DFT results

[r2SCAN+rVV10] clean TiN(100) surface, butyl(dimethylamino)dimethylsilane adsorbed, 1.16 nm² cell (remark: crowded by its periodic images): shortest nitrogen–titanium distance, from the molecule to the surface = 2.55 Å, adsorption-induced elongation of the molecule's longest-stretched Si-N bond = 3 %, Bader charge of the adsorbate = -0.10 e